Within r2SCAN, an In atom (bonded to 6 O; 3.83 Å from the defect) at an O vacancy (charge 0; the missing O was bonded to 2 In and 2 Zn; nearest metals In at 1.6 Å, In at 1.9 Å, Zn at 2.4 Å, Zn at 3.1 Å and Ga at 3.6 Å) in underdense amorphous InGaZnO$_4$ of density 5.53 g/cm³ (remark: such values missed their lab check, which had only other elements; a learned potential made the glass; the sign means little, as η is near 1) is found to have a C_Q (e²qQ/h) of ¹¹⁵In of 114 MHz and an electric-field-gradient (EFG) asymmetry η of 0.93.

Within r2SCAN, an In atom (bonded to 5 O at 2.08 to 2.19 Å) in amorphous In-Ga-Zn oxide (In:Ga:Zn = 3:1:2) (defect-free, quenched sample 1) (remark: such values missed their lab check, which had only other elements; a learned potential made the glass) is found to have a C_Q (e²qQ/h) of ¹¹⁵In of 276 MHz and an electric-field-gradient (EFG) asymmetry η of 0.30.